Calculated properties

Compound  Space group  Functional  r²SCAN bandgap excluding SOC [eV]
Ba(OH)F  Pmn21  DFT-r2SCAN  4.97
C18H18ClNO  P-1  DFT-r2SCAN  3.07
NbO(N2H6)F5·H2O  Pnma  DFT-r2SCAN  5.36
Ba2SiPo2S2  P2_1/m  DFT-r2SCAN  1.19